Computed values

Ta in P4$_2$/mnm, No. 136, diffusion of interstitial Ag
functional: RPBE on r2SCAN geometries
remark: not checked against measurements; a lower path may be missing
transition-state solution energy of Ag, highest saddle, vs. elemental bulk Ag: 5.37 eV